DFT results

r²SCAN run on Pb2Cu4CdZnSe8 (space group P-42m) finished: bulk modulus K = 58 GPa
r²SCAN run on Sc3AgGa2(10-18) surface (space group P-3m1) finished: work function Φ = 3.59 eV
r2SCAN+rVV10 run on AgC6F5 (space group P-1) finished: net magnetic moment μ = 0.00 Bohr magnetons per atom
r²SCAN run on HfPdSi(210) surface (space group Pnma) finished: H adsorption energy (r2SCAN) = -0.61 eV, *CO adsorption energy ΔE from r2SCAN = -1.54 eV, r2SCAN adsorption energy of H relative to that of CO = 0.93 eV
r²SCAN run on Cd2Ga2Se5 (space group P2_1) finished: average volume per atom = 26.4 Å³ per atom
r²SCAN run on CaNbPd6 (space group P4/mmm) finished: E_f = -0.53 eV/atom
r2SCAN+rVV10 run on Ho3Zr2Sb3 (space group P63/mcm) finished: bulk modulus K = 92 GPa
r2SCAN+rVV10 run on MgHgSeS (space group R3m), arsenic at an interstitial site (As_i) finished: Eb of one added As atom = -2.46 eV, V(host + one As atom) − V(host) = 17.0 Å^3, change in total magnetic moment of the cell on adding one As atom = 1 μ_B
r2SCAN+rVV10 run on K2Cu5Te5 (space group Cmcm) finished: modulus of elasticity in shear = 15 GPa, modulus of elasticity in tension = 38 GPa
r²SCAN run on Ba3PtZn2 (space group Pnma) finished: theoretical density = 6.03 g/cc, decomposition energy (negative if stable) = 49 meV/atom, cohesive energy of the solid = 2.89 eV/atom, electronic DOS g(EF) = 0.62 per eV per atom
r²SCAN run on ordered Mg0.2Zn0.8O(10-11) surface (space group P3m1) (remark: may be polar) finished: surface energy σ = 1.40 J/m²
HSE run on AgTa3O8 (space group Ibam) finished: E_f = -2.58 eV/atom